Calculated properties

According to DFT (LDA), ZB AlN containing 12.5% strontium and 12.5% hafnium (cation basis) (stress-free, one quasi-random Al36Sr6Hf6N48 cell) (remark: not checked against measurements) has a unit-cell parameter a of 4.542 Å.